slab model of the orthorhombic Pca21 HfO2 (100) surface (free-standing, 6 cation layers), polar axis: c, supercell: 1×2 (51 Å²), surfaces: bare, defects per supercell: 2 In_Hf + 1 V_O, dopant position: second cation layer / one-shot HSE06 on r2SCAN+rVV10 orbitals and geometries (remark: the same calculation in r2SCAN+rVV10 missed its lab check; the doped film is only metastable with the dopants in the middle; includes a rearrangement of a face with the dopants in the middle) / segregation energy from the film's middle (negative if favorable) -0.120 eV per In